DFT results

According to DFT-PBEsol, Ni2PtY3 (#123) has a N(E) within ~0.2 eV of EF of 0.634 states/eV per atom. At the DFT-PBEsol level, AgAuCs2Te2 (#187) shows a wavenumber of the lowest-lying optical phonon at the Brillouin zone centre (negative if imaginary) of 31.22 cm⁻¹. At the DFT-PBEsol level, CeRbS2 (#166) (uniaxial ε_[1-100] = +2.4%, ε⊥ = 0) shows a maximum atom-resolved spin moment of 0.919 Bohr magnetons, an energy relative to the unstrained structure of 3.593 meV atom⁻¹ and a tension-positive uniaxial stress of 1.674 GPa. At the r²SCAN+rVV10 level, Co2Ta3W (#42) shows a ΔHf of -0.13 eV/atom. At the BLYP level, ordered K0.5Na0.5GeH3 (#6) shows a mean clamped-ion dielectric constant of 3.765 and a zero-frequency electronic refractive index (directional average) of 1.940. According to HSE12s, ditantalum boride (#160) (at the lattice parameters of Zr2B) has a N(E) within ~0.2 eV of EF of 0.691 states/eV per atom. According to OFR2, Ga3LaZn2 (#191) has a N(E) within ~0.2 eV of EF of 0.400 states/eV per atom. At the r²SCAN+SOC level, BTeZr2 (#194) shows a V/N of 19.4 Å³/atom. According to SevenNet-0+D3(BJ) (machine-learned potential), AcO6ScW (#149) has a Hill-averaged shear modulus GH of 38.69 GPa, a polycrystalline Young's modulus (Hill) of 104.5 GPa, a single-crystal elastic constant C11 of 200.9 GPa, a single-crystal elastic constant C12 of 111.3 GPa, a single-crystal elastic constant C13 of 83.57 GPa and a single-crystal elastic constant C33 of 128.8 GPa. At the MS1 level, copper(II) hexafluorotitanate (#225) shows a V/N of 14.6 Å³/atom. At the vdW-DF2 level, BiF8MgSb (#8) shows a V/N of 14.9 Å³/atom. At the PET-MAD-S 1.6 (machine-learned potential) level, Cs4Mg2Cd2As3P (Fmm2) shows a ΔHf of -0.69 eV/atom. At the PET-OMAD-S (machine-learned potential) level, Mo4O16Pb3Sn (#146) shows a V/N of 16.3 Å³/atom. At the PET-OMAD-S (machine-learned potential) level, MgPd6Ta (#123) shows a ΔHf of -0.58 eV/atom. According to DFT (LDA), CrGa (#63) has a magnetization M of 0.29 μ_B/atom. According to AM05, ordered In2Se2.5S0.5 (#6) has an average electron effective mass of 0.14 m0. According to DFT-r2SCAN, O2RbSb (#15) has a unit-cell edge length a of 8.001 Å, a cell length b of 9.020 Å, a lattice parameter c of 5.596 Å, a mass density of 4.709 g/cm^3, a nearest-neighbor distance averaged over all atoms of 2.184 Å and an interaxial angle β in the conventional cell of 123.3 degrees. According to DFT-r2SCAN, SnSr4Te5 (#166) has a mass density of 4.995 g/cm^3, a nearest-neighbor distance averaged over all atoms of 3.316 Å, a unit-cell edge length a of 4.702 Å, a lattice parameter c of 57.66 Å and a mean distance d_avg of the 6 nearest atoms from the Sr site of 3.344 Å. According to r²SCAN+SOC, ordered AlTlS0.5Se1.5 (#156) ((0001) biaxial strain, ε = -2%) has an energy relative to the unstrained structure of 7.422 meV atom⁻¹ and a half-trace of the in-plane stress tensor (compression negative) of -2.667 GPa. At the DFT-HSE06 level, AuHf4N2S (#187) shows a N(E) within ~0.2 eV of EF of 0.261 states/eV per atom. At the DFT-HSE06 level, ordered Hf0.75Ti0.25O2 (#12) shows a calculated Eg^dir of 4.191 eV. According to r²SCAN+D3(BJ), MgZn2O3 (P-4m2) has a ΔHf of -2.04 eV/atom. At the DFT-r2SCAN level, Sr4SbCl5 (Immm) shows an average electron effective mass of 0.43 m0. According to DFT-r2SCAN, Au2Pd3Zr (#65) ((001) biaxial strain, ε = -1%) has a calculated electronic band gap of 0.00 eV.